Computed values

A surface O atom (bonded to H and Si, and to Al of the adsorbate; donating an H bond to O; level with the adsorbate-free surface's top heavy atom) beside the adsorbed product of the step O-H* + AlMe3 → O-AlMe2* + CH4 on α-quartz SiO2(10-10) bearing 7.6 vicinal Si-OH per nm² (at a coverage of 0.76/nm²) was studied in r²SCAN+rVV10 (remark: the product may have lower forms), where its oxygen–hydrogen bond length equals 1.00 Å, its oxygen–silicon bond length equals 1.66 Å, its r(O_surf–Al_ads) equals 1.98 Å and its hydrogen-bond distance from the donated H to the O acceptor equals 1.62 Å.

An O atom (in a molecule with no bond to the surface; bonded to H and C; accepting an H bond from O, donating an H bond to O) of intact adsorbed 2,2,6,6-tetramethyl-3,5-heptanedione (enol) on surface-hydroxylated (0001) α-Al2O3 (areal density of bridging OH = 15.3 nm⁻²) (at a coverage of 0.73/nm²) was studied in r²SCAN+rVV10, where its oxygen–hydrogen bond length equals 1.01 Å, its oxygen–carbon bond length equals 1.32 Å, its d(H···A) of the H-bond accepted from O equals 2.12 Å, its hydrogen-bond distance from the donated H to the O acceptor equals 1.62 Å and its height above the topmost non-hydrogen atom of the adsorbate-free surface equals 2.6 Å.

Within r²SCAN+rVV10, a surface O atom (bonded to H and Zr, and to Zr of the adsorbate; 0.3 Å above the adsorbate-free surface's top heavy atom) beside intact adsorbed Zr(NEtMe)4 on hydroxylated monoclinic ZrO2(-111) surface (4.5 bridging OH/nm²) (at a coverage of 0.75/nm²) (remark: a bond of the surface opens) is found to have an oxygen–hydrogen bond length of 0.96 Å, an oxygen–zirconium bond length of 2.17 Å and a r(O_surf–Zr_ads) of 2.19 Å.

Within r²SCAN+rVV10, an O atom (bonded to H and C; donating an H bond to O) of intact adsorbed acetic acid on hydroxyl-terminated monoclinic HfO2 (-111) (terminal OH: 2.3 nm⁻², bridging OH: 2.3 nm⁻², H2O: 2.3 nm⁻²) (at a coverage of 0.76/nm²) (remark: at best metastable, as a reacted form is lower) is found to have an oxygen–hydrogen bond length of 1.08 Å, an oxygen–carbon bond length of 1.28 Å, a hydrogen-bond distance from the donated H to the O acceptor of 1.37 Å and a height above the topmost non-hydrogen atom of the adsorbate-free surface of 0.9 Å.